DFT results

HfTaSe (space group P4/nmm, No. 129)
functional: rev-vdW-DF2
barrier to sliding: 11.60 meV/Å²
barrier to sliding, at the harder gap if there are two: 11.60 meV/Å²

Ba₈In₈O₁₉ (space group Cm, No. 8)
functional: HSE06
calculated band gap: 2.51 eV